Simulation summary

1. (001) facet of monoclinic-phase HfO2, fluorinated to 7.6 bridging F per nm², surface Hf atom (bonded to 4 O and 2 F, and to O of the adsorbate; 1.0 Å below the adsorbate-free surface's top heavy atom) beside intact adsorbed H2O, adsorbed at an areal density of 0.95/nm²: PBEsol ΔSCF on r²SCAN+rVV10 geometries (remark: its lab check passed, but had no case like this; one of several forms of this termination; the surface is metastable, as it has a lower form; its calibration, in a metal, may not carry over; less sure for a transition metal in a compound) Hf 4f7/2 core ionization energy (relative to the vacuum level of the surface with no adsorbate, calibrated using one experimental peak) 22.35 eV